First-principles data

| compound | symmetry | system | method | remark | result |
|---|---|---|---|---|---|
| InGeGaTe3 | P3m1 | Zn_Ga, 1 of 4 replaced | r2SCAN+SOC | - | density of states within about 0.4 eV of the Fermi level 0.346 states/eV per atom |
| ThSb | Pm-3m | (110) slab, t_film = 8.1 Å | r2SCAN | - | calculated band gap 0.00 eV |
| Pb3O4 | Pbam | As_Pb (site 1 of 2), 1 of 12 replaced | PBEsol | doubtful | net spin moment of the cell 0.333 μB; largest spin moment on one atom 0.058 μB |
| Co3RuCu2Al6 | I4mm | - | mBEEF | doubtful: it includes the strain energy of another functional's geometry | formation energy -0.61 eV per atom |
| Li2Cu2TeO6 | C2/m | Cd substituting for Li, 1 in 8 | r2SCAN | - | lattice constant a 5.761 Å; lattice constant b 8.641 Å; lattice constant c 5.437 Å; mean distance from the doped site to its 4 nearest neighbours 2.231 Å; change in volume per atom 3.706 % |
| NaNiO2 | Pmmn | (010) slab, t_film = 6.8 Å | PBEsol | - | largest spin moment on one atom 0.374 μB |
| MgZnSe2 | Pna21 | (010) slab, t_film = 8.2 Å | r2SCAN | - | surface energy 0.42 J/m² |
| LaH2Cl | - | V_La^0 in a sheet, 72 atoms per supercell | PBEsol | doubtful: the cell's symmetry or starting geometry may have kept it from a lower structure | work function 5.16 eV |